DFT results

monoclinic As₂SSe₂ (space group C2/m, #12) / rev-vdW-DF2 / formation energy per atom -0.12 eV per atom
tetragonal Al₈Hf₂Ni (space group P4/mmm, #123) / r²SCAN / magnetization M 0.00 μB per atom
cubic FeSbTi (space group F4̄3m, #216) / PBEsol+DMFT at 600 K with a fixed double counting, paramagnetic / DMFT bandgap Eg in the PM phase 0.0 eV / mass renormalisation factor within DMFT 1.98 / linear specific-heat coefficient γ (DMFT, per f.u.) 38.6 mJ/(mol K²) / largest single-axis instantaneous local moment from dynamical mean-field theory 1.88 μ_B / largest PM-state long-lived site magnetic moment along one axis calculated with DMFT 0.97 μ_B
orthorhombic GeTe₃ (space group Pmm2, #25) / r²SCAN / magnetization M 0.00 μB per atom
GdMg5Sb4 (space group P-3m1), (10-13) surface / r²SCAN / γ_surf 0.52 J/m²
hexagonal InLaZn (space group P6₃/mmc, #194) / r²SCAN / magnetization M 0.00 μB per atom
monoclinic Ge₂K₂O₇Zr (space group C2/c, #15) / r²SCAN / ρ_calc 4.07 g/cm^3 / E_hull (compound itself excluded from the hull) -41 meV/atom / energy of cohesion 5.32 eV per atom
monoclinic Bi₂Hg₄Rb₃ (space group C2/m, #12) / r2SCAN+rVV10 / average volume per atom 36.5 Å3/atom
hexagonal Bi₃CuHf₅ (space group P6₃/mcm, #193) / r²SCAN / average volume per atom 21.2 Å3/atom
orthorhombic Co₃Ga₉Sm₂ (space group Cmcm, #63) / PBEsol+DMFT at 600 K with a fixed double counting, paramagnetic (remark: 4f levels left out; 4f moments left out) / DMFT bandgap Eg in the PM phase 0.0 eV / mass renormalisation factor within DMFT 1.24 / linear specific-heat coefficient γ (DMFT, per f.u.) 19.5 mJ/(mol K²) / largest single-axis instantaneous local moment from dynamical mean-field theory 1.40 μ_B / largest PM-state long-lived site magnetic moment along one axis calculated with DMFT 0.14 μ_B
spinel Cr₂HgS₄ / r²SCAN / ρ_calc 5.27 g/cm^3 / E_hull (compound itself excluded from the hull) -39 meV/atom / energy of cohesion 3.60 eV per atom; vs experiment: density 5.32 g/cm³ (spinel)
Zr3NbC4 (space group R-3m) / r²SCAN / modulus of rigidity (G) 187 GPa / Young modulus 449 GPa